Formula, Symmetry, Case, Functional, Remark, Result
V2MnPbK2O8, "P-3m1, no. 164", -, DFT-r2SCAN, -, formation energy per atom -2.33 eV atom⁻¹
wolframite-type GaTaO4, P2/c, +1% biaxial strain in the (010) plane, DFT-PBEsol, doubtful, reciprocal of the direction-averaged inverse hole effective mass 3.367 m₀
HgKO, "C2/m, no. 12", -, DFT-PBEsol, -, mass density 5.711 g/cc; mean nearest-neighbour (NN) spacing 2.397 angstrom; a-axis length 16.45 angstrom; cell parameter along the b axis 3.521 angstrom; c 5.428 angstrom; cell angle beta (conventional cell) 108.9 °
In2Mg2S3Te2, "P-3m1, no. 164", -, r2SCAN+D3(BJ), -, electron effective mass m* 0.32 m₀
InSiO3, "P-31m, no. 162", -2% [1-100] uniaxial strain, DFT-HSE06, -, electron effective mass m* 0.35 m₀
Cu2CaO3, "Pmmn, no. 59", +1.5% [100] uniaxial strain, LAK, -, DOS within ~0.4 eV of E_F 0.281 states/eV per atom
B19 PtV, "Pmma, no. 51", -, DFT-PBEsol, -, isotropic aggregate V_S 2.959 km/s; Debye temperature from elastic constants 410.0 K
Pd2Co3Pt2Ni, I-4m2, +1.5% biaxial strain in the (100) plane, DFT-PBEsol, "doubtful: the cells may differ in a second way, such as a distortion that only some of them made, so their differences needn't come from the stated change", DOS within ~0.2 eV of E_F 1.179 states/eV per atom